First-principles data

HSE06 + Boltzmann transport with a constant relaxation time gives HfPdGa (P$\bar{6}$2c, No. 190) (cell and coordinates from the r²SCAN meta-GGA) (remark: the same calculation in r2SCAN missed its lab check on Hall coefficients for a constant mean free path; so anisotropic that a polycrystal's value can lie far from the mean) a weak-field ordinary Hall coefficient at 295 K with the magnetic field along the a axis of -17.0 ×10⁻¹⁰ m³/C, an initial slope dρ_H/dB of the ordinary Hall resistivity at 295 K for B ∥ c (negative if electron-like) of -28.4 ×10⁻¹⁰ m³/C and a directional mean of the ordinary Hall coefficient for ω$_{cτ}$ ≪ 1 at 295 K (R$_{H}$ < 0 for electrons) of -20.8 ×10⁻¹⁰ m³/C.
PBEsol + Boltzmann transport with a constant relaxation time predicts that breithauptite (nickel monoantimonide) (cell and coordinates from the r²SCAN meta-GGA) (remark: the same calculation in r2SCAN missed its lab check on Hall coefficients for a constant mean free path; the mean Hall coefficient's sign depends on the scattering that is assumed) has a weak-field ordinary Hall coefficient at 295 K with the magnetic field along the a axis of 0.638 ×10⁻¹⁰ m³/C, an initial slope dρ_H/dB of the ordinary Hall resistivity at 295 K for B ∥ c (negative if electron-like) of -0.867 ×10⁻¹⁰ m³/C and a directional mean of the ordinary Hall coefficient for ω$_{cτ}$ ≪ 1 at 295 K (R$_{H}$ < 0 for electrons) of 0.136 ×10⁻¹⁰ m³/C.